Relaxed structures from a DFT study of interstitial H in amorphous In-La oxide (In:La = 5:1)

They can include metastable forms and reference structures, such as a clean host or a free molecule. Learned potentials proposed many of the starting structures, and made any amorphous part.

A periodic cell (HIn50La10O90, charge -1), relaxed in r2SCAN:
151
Lattice="12.8158 0 0 0 12.8158 0 0 0 12.8158" pbc="T T T"
In 3.435 10.767 0.008
O 11.499 11.518 0.175
In 9.457 8.046 0.428
O 8.383 9.832 0.451
O 1.286 10.362 0.546
O 2.645 12.688 0.677
O 6.157 7.925 0.799
In 7.225 0.708 0.994
O 4.266 3.687 1.007
In 0.43 12.429 1.036
In 9.666 11.321 1.129
In 3.432 1.73 1.234
In 4.062 7.863 1.206
O 1.992 7.338 1.377
In 6.472 10.062 1.371
O 9.933 4.401 1.588
O 11.414 7.813 1.671
O 12.476 1.488 1.761
In 11.57 5.718 1.751
O 5.35 1.338 1.946
In 10.208 2.257 1.94
O 6.903 5.336 1.881
O 4.162 9.91 1.889
O 7.978 2.369 1.982
In 6.121 3.412 1.96
O 0.245 4.379 2.234
La 2.534 5.061 2.163
O 8.706 7.312 2.281
O 6.951 11.887 2.364
La 0.816 9.046 2.609
O 2.313 2.64 2.73
In 6.59 7.223 2.859
O 0.08 11.422 2.926
O 9.654 0.482 3.001
O 9.827 10.459 2.995
In 8.789 5.168 3.114
O 4.444 7.238 3.277
In 10.086 8.337 3.435
O 6.51 9.253 3.42
In 0.256 2.469 3.511
In 5.596 0.202 3.653
In 11.079 12.055 3.835
O 10.747 6.009 3.9
O 10.944 2.781 3.972
O 5.387 3.461 3.99
In 4.399 9.596 3.982
O 11.918 8.827 4.296
O 3.692 0.742 4.354
O 2.334 10.297 4.35
O 2.78 4.893 4.528
O 7.443 6.135 4.48
In 3.453 2.8 4.644
O 8.484 3.678 4.641
O 1.529 7.514 4.56
In 8.909 1.631 4.7
O 12.444 0.601 4.782
In 1.043 11.876 4.821
La 7.796 10.834 4.867
O 5.211 11.296 4.916
O 7.117 0.581 5.006
In 12.408 6.833 5.025
O 1.304 2.647 5.323
In 3.754 6.541 5.295
O 9.115 8.702 5.283
In 6.552 4.26 5.5
In 10.734 4.105 5.568
O 10.174 11.482 5.596
O 3.863 8.584 5.79
O 12.586 5.055 5.975
In 7.605 7.33 6.14
In 1.73 8.982 6.062
In 3.769 12.388 6.073
In 11.038 9.583 6.196
O 5.612 6.047 6.348
O 0.217 10.499 6.28
In 1.706 4.418 6.453
O 6.658 9.209 6.525
O 1.751 0.01 6.574
O 3.779 3.572 6.709
O 9.104 1.339 6.801
In 0.121 1.471 6.761
O 9.484 5.171 6.836
O 11.78 7.723 6.813
O 11.432 2.916 7.219
O 6.872 3.078 7.188
O 2.586 6.192 7.192
O 7.831 11.726 7.248
In 6.973 0.928 7.267
O 4.791 0.802 7.364
In 4.806 9.383 7.501
O 3.514 10.998 7.632
In 9.97 12.377 7.614
In 10.58 6.548 7.982
O 8.421 7.608 7.983
O 10.057 10.166 7.958
O 12.005 0.08 8.116
O 1.35 3.049 8.127
O 1.567 8.929 8.13
In 7.892 9.82 8.169
In 3.47 2.349 8.313
In 8.473 3.94 8.322
La 1.028 11.297 8.486
La 4.812 5.649 8.629
H 7.199 5.236 8.659
O 4.534 7.892 8.839
In 12.326 3.779 8.878
In 1.561 7.035 8.882
O 12.551 5.867 9.104
O 5.851 10.501 9.183
In 4.531 12.216 9.156
O 2.758 0.679 9.263
O 6.347 0.605 9.404
O 9.734 5.259 9.645
O 10.479 7.791 9.649
O 9.506 11.97 9.857
O 8.426 2.666 9.996
O 4.593 3.409 9.971
In 8.377 7.034 10.029
In 10.309 9.885 10.045
O 2.854 5.945 10.167
O 8.127 9.318 10.237
O 12.263 10.782 10.211
O 11.775 2.888 10.588
O 6.357 6.617 10.561
In 6.438 2.415 10.676
La 5.395 8.732 10.839
O 3.218 11.466 10.815
La 7.352 11.835 10.945
In 11.702 6.791 10.968
O 0.667 7.919 11.028
La 10.985 0.524 11.078
In 2.336 0.499 11.291
La 9.428 4.05 11.779
In 3.634 4.21 11.767
O 0.375 0.603 11.888
O 10.888 8.814 11.923
O 6.196 0.863 12.033
In 2.214 6.902 11.998
In 12.712 9.82 11.972
O 2.614 2.36 12.123
O 8.651 6.505 12.113
O 3.433 8.703 12.133
O 6.879 3.89 12.189
O 11.592 5.354 12.408
O 5.62 10.7 12.366
La 0.156 3.128 12.623
O 1.775 4.904 12.589
In 6.52 5.926 12.6
O 10.565 2.226 12.734
O 4.32 6.094 12.685
O 8.821 12.706 12.681

A periodic cell (HIn50La10O90, charge -1), relaxed in HSE06:
151
Lattice="12.8158 0 0 0 12.8158 0 0 0 12.8158" pbc="T T T"
In 3.438 10.767 0.017
O 11.52 11.537 0.136
In 9.474 8.007 0.43
O 8.374 9.766 0.471
O 1.275 10.349 0.541
O 2.641 12.681 0.694
O 6.136 7.915 0.817
In 7.239 0.683 1.009
O 4.276 3.68 1.033
In 9.706 11.221 1.041
In 0.44 12.422 1.035
In 4.055 7.864 1.206
In 3.435 1.718 1.257
O 2.003 7.33 1.372
In 6.472 10.055 1.375
O 9.912 4.425 1.606
O 11.398 7.798 1.664
O 12.512 1.482 1.752
In 11.561 5.708 1.759
O 7.965 2.38 1.916
O 6.9 5.337 1.894
O 4.17 9.905 1.881
O 5.354 1.333 1.953
In 10.184 2.297 1.974
In 6.125 3.413 1.99
La 2.523 5.056 2.15
O 0.256 4.386 2.184
O 8.702 7.318 2.295
O 6.927 11.881 2.374
La 0.785 9.028 2.6
O 2.328 2.649 2.737
In 6.587 7.222 2.86
O 0.04 11.402 2.91
O 9.825 10.495 2.953
O 9.644 0.575 3.096
In 8.796 5.196 3.144
O 4.45 7.251 3.284
In 10.063 8.369 3.423
O 6.502 9.252 3.424
In 0.275 2.463 3.495
In 5.595 0.198 3.658
In 11.049 12.078 3.818
O 10.748 6.024 3.888
O 11.013 2.849 3.957
O 5.408 3.465 4.009
In 4.388 9.593 3.969
O 11.882 8.826 4.285
O 2.308 10.263 4.31
O 3.726 0.766 4.374
O 2.806 4.904 4.513
O 7.442 6.15 4.5
O 1.47 7.513 4.539
In 3.471 2.813 4.64
O 8.481 3.675 4.624
O 12.459 0.58 4.754
In 8.872 1.641 4.761
In 1.01 11.822 4.801
La 7.778 10.841 4.872
O 5.179 11.291 4.911
O 7.1 0.564 5.025
In 12.367 6.837 5.03
O 1.316 2.641 5.311
In 3.784 6.531 5.298
O 9.079 8.729 5.262
In 6.563 4.265 5.513
In 10.797 4.071 5.602
O 10.167 11.467 5.578
O 3.858 8.58 5.78
O 12.617 5.063 5.961
In 1.73 8.955 6.027
In 7.575 7.366 6.137
In 3.77 12.407 6.079
In 11.014 9.577 6.183
O 0.21 10.455 6.259
In 1.724 4.408 6.435
O 5.616 6.044 6.36
O 6.65 9.229 6.545
O 1.747 12.78 6.53
In 0.146 1.434 6.716
O 3.784 3.55 6.696
O 9.109 1.31 6.82
O 11.696 7.705 6.798
O 9.546 5.085 6.886
O 11.513 2.879 7.218
O 6.913 3.06 7.164
O 2.597 6.18 7.177
In 6.974 0.917 7.287
O 7.836 11.723 7.26
O 4.796 0.795 7.379
In 4.794 9.409 7.491
O 3.512 11.011 7.638
In 9.984 12.36 7.608
O 12.028 0.028 8.04
In 10.54 6.541 8.006
O 8.419 7.586 7.972
O 10.053 10.163 7.955
O 1.398 3.078 8.132
O 1.547 8.891 8.088
In 7.897 9.825 8.168
In 3.49 2.37 8.326
In 8.438 3.965 8.356
La 1.004 11.257 8.437
H 7.144 5.228 8.656
La 4.793 5.701 8.657
In 1.529 7.009 8.846
O 4.573 7.929 8.829
In 12.375 3.74 8.884
O 12.53 5.841 9.103
O 5.843 10.533 9.196
In 4.522 12.23 9.163
O 2.787 0.709 9.284
O 6.342 0.624 9.414
O 9.667 5.295 9.682
O 10.48 7.793 9.671
O 9.539 11.979 9.877
O 8.422 2.689 10.012
O 4.593 3.432 9.993
In 8.367 7.064 10.044
In 10.323 9.893 10.038
O 2.841 6.006 10.133
O 8.132 9.334 10.213
O 12.299 10.732 10.178
O 11.794 2.879 10.592
O 6.355 6.669 10.572
In 6.445 2.432 10.688
La 5.397 8.774 10.835
O 3.241 11.498 10.844
La 7.354 11.864 10.924
In 11.703 6.775 10.962
La 10.97 0.544 11.144
O 0.651 7.896 11.061
In 2.326 0.503 11.295
La 9.402 4.072 11.802
In 3.655 4.181 11.808
O 0.375 0.613 11.887
O 10.87 8.866 11.937
In 12.728 9.804 11.95
O 6.261 0.876 12.034
In 2.232 6.896 11.982
O 6.876 3.938 12.149
O 8.633 6.509 12.122
O 3.446 8.705 12.133
O 2.631 2.34 12.157
O 11.565 5.362 12.409
O 5.641 10.706 12.373
La 0.154 3.128 12.63
O 1.791 4.893 12.556
In 6.506 5.944 12.604
O 4.312 6.08 12.681
O 8.825 12.66 12.7
O 10.559 2.25 12.769

A periodic cell (HIn50La10O90, charge -1), relaxed in r2SCAN:
151
Lattice="12.8158 0 0 0 12.8158 0 0 0 12.8158" pbc="T T T"
O 11.523 11.427 0.153
In 9.434 8.016 0.391
O 8.378 9.81 0.438
O 1.294 10.318 0.506
O 2.623 12.649 0.642
O 6.156 7.898 0.747
In 7.233 0.675 0.919
O 4.316 3.656 1.017
In 0.412 12.415 0.981
In 9.693 11.28 1.104
In 3.419 1.678 1.245
In 4.062 7.841 1.154
O 1.986 7.317 1.312
In 6.471 10.074 1.369
O 9.943 4.408 1.603
In 11.582 5.714 1.741
O 11.395 7.809 1.657
O 5.348 1.234 1.832
O 12.542 1.465 1.759
O 7.986 2.365 1.844
O 6.878 5.266 1.809
O 4.155 9.885 1.851
In 10.194 2.269 1.961
In 6.123 3.332 2.026
La 2.561 5.054 2.122
O 0.27 4.391 2.224
O 8.683 7.295 2.263
O 6.983 11.903 2.388
La 0.814 9.058 2.537
O 2.349 2.651 2.73
In 6.538 7.18 2.806
O 0.099 11.434 2.898
O 9.696 0.485 3.025
O 9.844 10.454 2.983
In 8.747 5.181 3.085
O 4.397 7.097 3.159
In 10.093 8.332 3.392
O 6.462 9.225 3.401
In 0.302 2.465 3.49
In 5.662 0.434 3.717
In 11.117 12.018 3.827
O 10.749 6.003 3.911
In 4.409 9.768 3.942
O 11.032 2.764 3.97
O 5.517 2.946 4.036
O 3.622 0.7 4.325
O 11.932 8.818 4.273
O 2.326 10.365 4.26
O 8.595 3.571 4.535
O 2.857 4.861 4.497
O 7.358 6.1 4.455
O 1.546 7.548 4.535
In 3.47 2.774 4.672
O 12.43 0.617 4.798
In 9.09 1.548 4.777
La 7.783 10.875 4.82
In 1.104 11.98 4.76
O 5.28 11.416 4.892
In 12.422 6.854 5.032
O 7.216 0.639 5.097
In 3.561 6.685 5.167
O 9.118 8.738 5.224
O 1.311 2.642 5.328
In 10.779 4.181 5.454
In 6.76 3.875 5.607
O 10.148 11.535 5.592
O 3.83 8.714 5.704
O 12.64 5.043 5.915
In 7.612 7.399 6.023
In 1.713 9.11 5.983
In 3.794 12.417 6.084
H 5.713 5.648 6.158
In 11.034 9.583 6.16
O 0.18 10.573 6.199
In 1.748 4.419 6.432
O 5.408 6.554 6.391
O 6.66 9.259 6.493
O 1.756 0.032 6.577
In 0.103 1.496 6.776
O 3.783 3.611 6.751
O 9.476 4.997 6.814
O 11.684 7.685 6.791
O 9.141 1.419 6.924
O 2.519 6.252 7.124
O 4.809 0.872 7.333
O 11.351 3.002 7.35
O 7.875 11.734 7.261
In 6.971 0.883 7.37
In 4.792 9.321 7.482
O 3.539 10.993 7.602
In 9.972 12.308 7.66
In 10.48 6.45 7.93
O 8.356 7.496 7.914
O 10.033 10.09 7.921
O 1.503 8.993 8.038
O 11.973 0.113 8.111
O 1.352 3.005 8.081
O 7.067 2.914 8.21
In 7.866 9.796 8.157
In 3.494 2.341 8.341
In 9.188 3.275 8.264
La 1.016 11.325 8.464
La 4.656 5.66 8.677
In 1.5 7.121 8.819
In 12.465 3.836 8.931
O 4.377 7.921 8.891
O 12.516 5.909 9.068
O 5.849 10.413 9.158
In 4.503 12.137 9.178
O 2.762 0.65 9.25
O 6.317 0.414 9.396
O 9.578 5.089 9.547
O 10.419 7.676 9.624
O 9.519 11.864 9.845
O 4.553 3.41 9.945
O 2.744 5.93 10.046
In 8.371 6.953 9.977
In 10.303 9.803 10.009
O 12.271 10.662 10.109
O 8.995 2.213 10.164
O 8.119 9.232 10.202
In 6.686 2.404 10.36
O 6.343 6.512 10.367
O 11.87 2.955 10.617
La 5.444 8.685 10.824
O 3.172 11.423 10.789
La 10.855 0.642 11.024
In 11.729 6.805 10.959
O 0.696 7.918 10.974
La 7.379 11.802 10.952
In 2.296 0.47 11.271
O 0.329 0.584 11.838
O 7.026 3.928 11.829
La 9.471 4.02 11.778
In 3.704 4.1 11.779
O 6.378 0.952 11.89
In 2.239 6.855 11.922
O 10.898 8.752 11.883
In 12.712 9.818 11.92
O 2.625 2.303 12.148
O 8.609 6.497 12.07
O 3.457 8.666 12.085
O 11.606 5.378 12.404
O 5.617 10.7 12.352
In 6.528 5.849 12.503
O 4.365 6.055 12.538
La 0.19 3.096 12.646
O 1.844 4.866 12.551
O 8.878 12.676 12.674
O 10.641 2.232 12.782
In 3.428 10.735 12.789

A periodic cell (HIn50La10O90, charge -1), relaxed in HSE06:
151
Lattice="12.8158 0 0 0 12.8158 0 0 0 12.8158" pbc="T T T"
O 10.658 2.252 0.051
O 11.55 11.426 0.114
In 9.444 7.975 0.381
O 8.379 9.758 0.446
O 1.286 10.302 0.5
O 2.645 12.636 0.64
O 6.143 7.897 0.759
In 7.247 0.654 0.949
O 4.33 3.642 0.993
In 9.738 11.191 1.024
In 0.442 12.386 0.971
In 4.059 7.847 1.151
In 3.422 1.67 1.254
O 1.999 7.318 1.313
In 6.477 10.062 1.371
O 9.911 4.47 1.596
O 12.727 1.447 1.722
In 11.591 5.71 1.741
O 11.385 7.802 1.653
O 5.352 1.238 1.846
O 7.963 2.373 1.815
O 6.88 5.284 1.813
O 4.158 9.885 1.845
In 10.124 2.359 2.02
In 6.125 3.348 2.013
La 2.579 5.051 2.1
O 0.302 4.41 2.161
O 8.681 7.324 2.269
O 6.957 11.894 2.402
La 0.793 9.046 2.536
O 2.408 2.682 2.741
In 6.527 7.186 2.803
O 9.835 10.496 2.949
O 0.042 11.408 2.891
O 9.681 0.587 3.117
In 8.765 5.244 3.103
O 4.394 7.119 3.164
In 10.081 8.375 3.373
O 6.449 9.228 3.403
In 0.359 2.458 3.462
In 5.651 0.402 3.707
In 11.074 12.056 3.816
O 11.139 2.848 3.893
O 10.758 6.009 3.899
In 4.388 9.76 3.93
O 5.53 3.047 4.008
O 2.292 10.341 4.238
O 11.905 8.813 4.267
O 3.683 0.753 4.364
O 8.652 3.572 4.488
O 2.856 4.88 4.486
O 7.37 6.138 4.457
O 1.51 7.546 4.545
In 3.515 2.815 4.671
O 12.429 0.604 4.779
In 9.003 1.551 4.836
La 7.755 10.876 4.83
In 1.036 11.915 4.763
O 5.238 11.399 4.888
In 12.388 6.857 5.038
O 7.162 0.623 5.121
In 3.548 6.688 5.166
O 9.087 8.765 5.196
O 1.326 2.632 5.316
In 10.833 4.136 5.458
In 6.8 3.909 5.574
O 10.128 11.526 5.582
O 3.819 8.716 5.697
O 12.654 5.054 5.91
In 7.592 7.433 6.021
In 1.706 9.09 5.972
In 3.784 12.439 6.091
H 5.706 5.656 6.17
In 10.998 9.576 6.151
O 0.159 10.526 6.203
In 1.748 4.405 6.419
O 5.394 6.553 6.385
O 6.657 9.278 6.514
O 1.743 12.801 6.536
In 0.122 1.477 6.743
O 3.77 3.596 6.749
O 9.541 4.918 6.836
O 11.612 7.671 6.776
O 9.12 1.423 6.947
O 2.515 6.234 7.122
O 11.401 2.953 7.333
O 7.874 11.756 7.283
O 4.801 0.858 7.368
In 6.948 0.888 7.421
In 4.779 9.343 7.474
O 3.538 11.005 7.604
In 9.973 12.303 7.663
In 10.45 6.43 7.937
O 8.358 7.46 7.896
O 10.008 10.09 7.915
O 11.984 0.067 8.045
O 1.499 8.962 8.018
O 1.363 3.013 8.08
In 7.851 9.823 8.167
O 7.079 2.866 8.322
In 9.169 3.274 8.292
In 3.495 2.356 8.357
La 0.991 11.298 8.432
La 4.637 5.687 8.682
In 1.466 7.096 8.795
In 12.468 3.796 8.931
O 4.43 7.938 8.873
O 12.503 5.876 9.068
O 5.843 10.424 9.165
In 4.489 12.14 9.186
O 2.766 0.663 9.259
O 6.297 0.397 9.437
O 9.54 5.087 9.554
O 10.408 7.659 9.63
O 9.546 11.865 9.869
O 4.517 3.446 9.951
O 2.744 5.994 10.028
In 8.355 6.951 9.97
In 10.308 9.794 9.993
O 12.293 10.591 10.071
O 9.049 2.221 10.203
O 8.119 9.233 10.178
In 6.722 2.397 10.407
O 6.336 6.535 10.381
O 11.88 2.954 10.636
La 5.446 8.698 10.815
O 3.193 11.445 10.808
In 11.729 6.8 10.949
O 0.684 7.897 10.997
La 7.38 11.805 10.955
La 10.835 0.665 11.091
In 2.286 0.471 11.268
O 0.326 0.561 11.813
O 7.054 3.945 11.824
La 9.491 4.038 11.791
In 3.698 4.086 11.788
O 6.437 0.95 11.913
In 2.25 6.857 11.917
O 10.887 8.767 11.881
In 12.721 9.802 11.899
O 8.596 6.495 12.059
O 3.47 8.668 12.083
O 2.625 2.285 12.168
O 11.582 5.398 12.401
O 5.64 10.693 12.359
O 1.856 4.866 12.524
In 6.522 5.85 12.503
O 4.364 6.044 12.551
La 0.205 3.083 12.662
O 8.879 12.639 12.704
In 3.439 10.733 12.788

A periodic cell (HIn50La10O90, charge -1), relaxed in r2SCAN:
151
Lattice="12.8158 0 0 0 12.8158 0 0 0 12.8158" pbc="T T T"
O 11.485 11.517 0.174
In 9.44 8.05 0.417
O 8.425 9.856 0.474
O 1.3 10.371 0.501
O 6.208 7.901 0.75
O 2.672 12.686 0.733
In 7.244 0.768 0.978
In 0.427 12.424 1.028
O 4.311 3.721 1.132
In 4.108 7.847 1.153
In 9.659 11.39 1.19
O 2.042 7.33 1.303
In 6.493 10.069 1.338
In 3.442 1.734 1.361
O 9.957 4.354 1.585
In 11.566 5.691 1.736
O 11.37 7.773 1.66
O 12.534 1.5 1.786
O 6.937 5.303 1.832
O 4.277 9.908 1.797
In 10.289 2.226 1.933
O 5.398 1.358 1.967
O 8.014 2.336 2.124
In 6.139 3.412 2.148
O 0.247 4.368 2.227
La 2.499 5.101 2.2
O 8.714 7.285 2.271
O 6.998 11.899 2.341
La 0.735 8.966 2.503
O 2.333 2.685 2.829
In 6.596 7.197 2.822
O 0.076 11.401 2.892
O 9.755 0.425 2.963
O 9.834 10.458 3.026
In 8.781 5.148 3.08
O 4.459 7.192 3.237
In 10.049 8.355 3.425
O 6.52 9.23 3.404
In 0.319 2.404 3.577
In 5.644 0.167 3.66
O 10.748 5.922 3.916
In 4.387 9.596 3.912
In 11.145 11.999 3.91
O 10.977 2.696 4.025
O 2.271 9.923 3.993
O 5.506 3.608 4.138
O 11.871 8.799 4.312
O 3.901 0.958 4.386
O 7.468 6.142 4.465
O 1.449 7.364 4.491
In 8.922 1.628 4.604
O 8.525 3.671 4.637
O 2.803 4.903 4.559
In 1.305 11.849 4.6
In 3.575 2.922 4.721
O 12.515 0.528 4.831
La 7.773 10.829 4.857
O 5.134 11.309 4.888
O 7.171 0.586 5.018
In 12.352 6.817 5.062
In 3.82 6.545 5.299
O 9.074 8.727 5.27
O 1.243 2.64 5.46
In 10.747 4.169 5.471
O 10.119 11.504 5.63
In 6.716 4.327 5.66
O 3.849 8.605 5.758
In 1.698 8.947 5.87
In 3.519 12.476 6.009
O 12.561 5.055 6.072
In 7.535 7.409 6.092
In 11.006 9.587 6.191
O 0.241 10.548 6.157
O 5.678 6.121 6.394
In 1.722 4.452 6.47
O 6.613 9.279 6.521
In 12.693 1.436 6.75
O 3.898 3.71 6.747
O 9.06 1.45 6.843
O 9.433 5.063 6.792
O 11.657 7.703 6.829
O 2.608 6.249 7.147
In 6.882 0.972 7.226
O 4.716 0.828 7.288
O 7.79 11.772 7.273
O 1.649 0.42 7.361
O 11.31 2.999 7.389
O 6.982 3.219 7.434
In 4.728 9.491 7.463
O 3.418 11.087 7.674
In 9.844 12.345 7.658
In 10.464 6.47 7.961
O 8.335 7.538 7.959
O 1.491 8.891 7.955
O 9.987 10.116 7.961
In 9.069 3.336 8.128
O 11.805 0.079 8.15
H 2.004 0.732 8.235
In 7.821 9.824 8.181
O 1.549 3.339 8.291
In 3.638 2.528 8.371
La 0.862 11.116 8.426
La 4.749 5.738 8.647
In 1.497 7.052 8.805
O 4.568 7.989 8.816
In 12.481 3.841 8.941
O 12.496 5.925 9.121
In 4.5 12.271 9.128
O 5.835 10.563 9.165
O 6.322 0.679 9.343
O 2.999 0.953 9.474
O 9.544 5.121 9.509
O 10.408 7.712 9.659
O 9.458 11.897 9.898
O 8.674 2.399 9.997
O 4.708 3.533 10.036
In 8.373 6.985 10.008
O 2.821 6.053 10.074
In 10.231 9.833 10.057
O 8.064 9.267 10.234
O 12.184 10.745 10.179
O 6.37 6.514 10.43
In 6.581 2.449 10.581
O 11.808 2.922 10.592
La 5.468 8.735 10.809
O 3.178 11.495 10.8
La 7.319 11.902 10.936
La 10.949 0.54 11.04
In 11.735 6.857 10.991
O 0.685 7.985 11.011
In 2.368 0.517 11.386
La 9.508 4.034 11.712
O 0.375 0.609 11.88
In 3.723 4.158 11.87
In 2.248 6.911 11.928
O 10.893 8.794 11.91
O 6.248 0.948 11.999
O 7.065 3.906 12.038
In 12.687 9.867 11.96
O 8.664 6.503 12.088
O 3.49 8.695 12.086
O 2.645 2.365 12.263
O 5.655 10.714 12.308
O 11.617 5.371 12.387
In 6.57 5.881 12.545
La 0.199 3.127 12.632
O 1.836 4.916 12.556
O 4.402 6.082 12.588
O 10.618 2.206 12.729
O 8.825 12.735 12.688
In 3.447 10.755 12.789

A periodic cell (HIn50La10O90, charge -1), relaxed in HSE06:
151
Lattice="12.8158 0 0 0 12.8158 0 0 0 12.8158" pbc="T T T"
O 11.507 11.526 0.136
In 9.464 7.992 0.41
O 8.425 9.774 0.505
O 1.29 10.362 0.497
O 2.667 12.68 0.749
O 6.195 7.888 0.764
In 7.239 0.729 0.99
In 0.436 12.415 1.031
O 4.314 3.708 1.145
In 9.69 11.294 1.095
In 4.109 7.843 1.158
O 2.059 7.321 1.308
In 6.496 10.06 1.342
In 3.441 1.723 1.383
O 9.948 4.366 1.605
In 11.561 5.677 1.744
O 11.359 7.752 1.66
O 12.547 1.485 1.786
O 6.943 5.305 1.841
O 4.286 9.9 1.79
O 5.394 1.349 1.977
In 10.245 2.249 1.958
O 7.996 2.355 2.009
In 6.149 3.411 2.143
O 0.262 4.372 2.174
La 2.492 5.089 2.185
O 8.724 7.278 2.284
O 6.97 11.89 2.357
La 0.729 8.955 2.509
O 2.338 2.682 2.842
In 6.603 7.194 2.821
O 0.064 11.396 2.892
O 9.84 10.506 2.98
O 9.734 0.514 3.072
In 8.794 5.161 3.11
O 4.476 7.201 3.247
In 10.018 8.412 3.395
O 6.52 9.227 3.402
In 0.327 2.38 3.573
In 5.649 0.183 3.68
O 10.767 5.882 3.924
In 4.389 9.6 3.903
In 11.128 12.025 3.892
O 11.026 2.738 4.031
O 2.272 9.899 3.969
O 5.513 3.62 4.126
O 11.821 8.804 4.291
O 3.934 0.985 4.423
O 2.826 4.923 4.545
O 7.472 6.154 4.481
O 1.38 7.382 4.469
O 8.507 3.655 4.612
In 1.295 11.818 4.605
In 8.942 1.636 4.702
In 3.59 2.94 4.711
O 12.519 0.513 4.819
La 7.752 10.844 4.854
O 5.128 11.31 4.878
O 7.171 0.592 5.043
In 12.306 6.837 5.063
O 9.035 8.759 5.236
In 3.866 6.534 5.302
O 1.226 2.648 5.459
In 10.834 4.161 5.495
In 6.722 4.322 5.646
O 10.105 11.496 5.608
O 3.854 8.599 5.746
In 1.709 8.926 5.845
In 3.496 12.481 6.005
O 12.601 5.099 6.091
In 7.519 7.434 6.088
O 0.225 10.505 6.128
In 10.972 9.587 6.169
O 5.691 6.107 6.405
In 1.741 4.452 6.457
O 6.611 9.295 6.537
In 12.7 1.407 6.727
O 3.891 3.682 6.734
O 9.497 4.995 6.807
O 11.566 7.697 6.806
O 9.075 1.445 6.879
O 2.639 6.245 7.131
In 6.863 0.968 7.237
O 4.702 0.805 7.303
O 7.794 11.783 7.288
O 1.639 0.436 7.414
O 11.382 2.971 7.391
O 6.998 3.2 7.397
In 4.718 9.51 7.452
O 3.407 11.084 7.683
In 9.844 12.327 7.658
O 8.34 7.51 7.941
O 1.462 8.855 7.917
In 10.432 6.462 7.976
O 9.969 10.11 7.954
O 11.809 0.018 8.081
In 9.056 3.336 8.137
In 7.814 9.837 8.179
H 1.995 0.744 8.283
O 1.596 3.422 8.322
In 3.629 2.542 8.38
La 0.824 11.093 8.362
La 4.736 5.778 8.668
In 1.481 7.024 8.763
O 4.618 8.018 8.8
In 12.509 3.826 8.951
O 12.489 5.914 9.125
In 4.48 12.285 9.125
O 5.83 10.598 9.174
O 6.311 0.704 9.348
O 3.008 0.979 9.501
O 9.501 5.129 9.515
O 10.396 7.701 9.677
O 9.484 11.901 9.918
O 8.666 2.423 10.001
O 4.698 3.55 10.046
O 2.824 6.127 10.049
In 8.356 6.991 10.005
In 10.237 9.829 10.045
O 12.21 10.687 10.144
O 8.062 9.275 10.204
O 6.357 6.562 10.443
In 6.58 2.464 10.589
O 11.825 2.916 10.6
La 5.472 8.774 10.802
O 3.219 11.531 10.839
La 7.313 11.931 10.905
In 11.738 6.851 10.987
La 10.944 0.552 11.095
O 0.673 7.965 11.059
In 2.365 0.522 11.399
La 9.493 4.045 11.719
O 0.377 0.613 11.885
In 3.728 4.135 11.897
In 2.265 6.91 11.923
O 10.884 8.817 11.914
In 12.704 9.85 11.936
O 6.296 0.956 11.997
O 7.063 3.948 11.995
O 8.648 6.495 12.079
O 3.508 8.697 12.091
O 2.644 2.353 12.297
O 5.688 10.719 12.315
O 11.582 5.379 12.383
O 1.843 4.91 12.522
In 6.557 5.894 12.548
La 0.193 3.123 12.645
O 4.394 6.062 12.598
O 8.819 12.684 12.701
O 10.61 2.214 12.756
In 3.453 10.753 12.801
